Computed values

Within r2SCAN, Ba3Li2ZnCd3Ga6 (C2) is found to have a mean distance from Zn to its 5 nearest neighbours of 2.711 Å and a mean distance from Li to its 5 nearest neighbours of 2.773 Å.